Calculated properties

compound & case & method & remark & result \\
\hline
F-43m SiGe containing 8.7×10²⁰ cm⁻³ of P_Ge defects (3.7% of Ge sites) & ordered alloy, periodic dopants in charge state q = 0, undoped lattice parameters from r2SCAN, w/o SOC & r2SCAN meta-GGA & not checked against measurements & number of free electrons per dopant 1 \\
As-doped 3C-SiC (F-43m, 7.6×10²⁰ cm⁻³, 1.56% of C sites substituted) & regularly spaced neutral dopants, constrained to the pristine r2SCAN cell, no SO coupling & HSE06 on r2SCAN geometries & not checked against measurements & number of free electrons per dopant 1; calculated band gap of the undoped host 2.223 eV \\
P-doped SiGe (F-43m, 6.25% of Ge sites substituted, 1.5×10²¹ cm⁻³) & ordered alloy, periodic dopants in charge state q = 0, undoped lattice parameters from r2SCAN, w/o SOC & r2SCAN meta-GGA & not checked against measurements & number of free electrons per dopant 1 \\
SnO2 (P42/mnm) with H on 3.12% of the O sites (1.7×10²¹ cm⁻³) & periodic array of neutral dopants, at the undoped r2SCAN lattice, no spin-orbit coupling & r2SCAN meta-GGA & not checked against measurements & number of free electrons per dopant 1 \\
SnO2 (P42/mnm) with F on 2.08% of the O sites (1.1×10²¹ cm⁻³) & periodic array of neutral dopants, at the undoped r2SCAN lattice, no spin-orbit coupling & HSE06 on r2SCAN geometries & not checked against measurements & number of free electrons per dopant 1; calculated band gap of the undoped host 2.828 eV \\
Cl-doped 2H-WS$_2$ (P63/mmc) with 2.08% of S sites substituted (7.7×10²⁰ cm⁻³) & periodically doped bulk layered solid, neutral dopants, cell held at the pristine r2SCAN+rVV10 size and shape, no spin-orbit interaction & r2SCAN on r2SCAN+rVV10 geometries & not checked against measurements; one dopant per cell can't show mixed charge states & number of free electrons per dopant 1 \\
F-43m GaAs containing 8.1×10²⁰ cm⁻³ of Se_As defects (3.7% of As sites) & regularly spaced neutral dopants, constrained to the pristine r2SCAN cell, no SO coupling & HSE06 on r2SCAN geometries & not checked against measurements & number of free electrons per dopant 1; calculated band gap of the undoped host 1.318 eV \\
P-4m2 phase of Si$_3$Ge in which arsenic substitutes for 12.5% of the germanium atoms (1.5×10²¹ dopants per cm³) & ordered alloy, periodic dopants in charge state q = 0, undoped lattice parameters from r2SCAN, w/o SOC & TASK on r2SCAN geometries & not checked against measurements & number of free electrons per dopant 1 \\
Ge (Fd-3m) doped with 0.781 at.% substitutional Bi (3.4×10²⁰ cm⁻³) & periodic arrangement of neutral dopant atoms, undoped bulk r2SCAN cell dimensions, without spin-orbit coupling, E$_{CBM}$ evaluated at L & HSE06 on r2SCAN geometries & not checked against measurements & number of free electrons per dopant 1 \\
ZnO (P63mc) with Hf on 1.39% of the Zn sites (5.9×10²⁰ cm⁻³) & periodic array of neutral dopants, at the undoped r2SCAN lattice, no spin-orbit coupling & LAK on r2SCAN geometries & not checked against measurements & number of free electrons per dopant 2 \\
Sb-doped In$_2$O$_3$ (Ia-3, 9.5×10²⁰ cm⁻³, 3.12% of In sites substituted) & neutral dopant in a periodic supercell, site coordinated by 6 O, undoped r2SCAN lattice parameters, site symmetry -3, without SOC & LAK on r2SCAN geometries & not checked against measurements; another form is close in energy, and other methods may prefer it; one dopant per cell can't show mixed charge states & number of free electrons per dopant 2 \\
F-43m SiGe containing 8.7×10²⁰ cm⁻³ of Bi_Ge defects (3.7% of Ge sites) & ordered alloy, periodic dopants in charge state q = 0, undoped lattice parameters from r2SCAN, w/o SOC & r2SCAN meta-GGA & not checked against measurements & number of free electrons per dopant 1 \\